[MACE-MPA-0 (machine-learned potential)] Sr₄La₄Sb₃As (Amm2): volume = 33.8 Å³ per atom
[vdW-DF3-opt1] SrLa₂Ag₃Au₃ (P6̄2m): density of states within about 0.2 eV of the Fermi level = 0.685 states/eV per atom